[DFT-r2SCAN] type-I clathrate Ba4Ga3Si20: number of electrons in occupied 3p states per Si atom = 3.0, band center ε_3p − EF of occupied Si states = -4.50 eV
[r2SCAN+rVV10 shifted to the HSE06 gap] triclinic C22H24CuN4O4 (space group P-1): index of refraction at 589 nm along a principal axis tilted 40° from b = 1.56, n(589 nm) at 24° from the a axis = 1.76, refractive index n for 589 nm light polarised at 31° to the c axis = 1.87
[r2SCAN+U+rVV10] cubic Rb2InCrBr6 (space group Fm-3m): magnetic moment = 0.0 μB per atom
[r2SCAN+U] tetragonal CsBa2Fe2F11 (space group I4/mmm): number of electrons in occupied 5p states per Cs atom = 6.0, cesium 5p band centre (filled states only, valence band top at zero) = -4.74 eV, number of electrons in occupied 5p states per Ba atom = 6.0, barium 5p band centre (filled states only, valence band top at zero) = -9.35 eV, number of electrons in occupied 3d states per Fe atom = 5.5, iron 3d band centre (filled states only, valence band top at zero) = -5.08 eV
[r2SCAN+U] monoclinic Mn2Ti2O7 (space group C2/m): effective valence band density of states (300 K) = 3.9e+19 per cm³, splitting between the top valence band and the next same-spin band = 0.48 eV, magnitude of the VBM offset between spin channels = 1.55 eV
[DFT-r2SCAN] Ti2NbBi (space group P4/mmm): imaginary part of the interband dielectric function at 0.5 eV = 20, imaginary part of the interband dielectric function at 0.75 eV = 36, imaginary part of the interband dielectric function at 1 eV = 42, imaginary part of the interband dielectric function at 1.25 eV = 38, imaginary part of the interband dielectric function at 1.5 eV = 28, imaginary part of the interband dielectric function at 2 eV = 25
[DFT-r2SCAN] RhIr4 (space group R-3m): imaginary part of the interband dielectric function at 3 eV = 17, imaginary part of the interband dielectric function at 5 eV = 5.2
[DFT-r2SCAN] tetragonal Ti5Mo4In (space group P4/mmm): hyperbolic bandwidth = 0.00 eV, average interband dielectric loss factor ε″ over the 800–2500 nm band = 44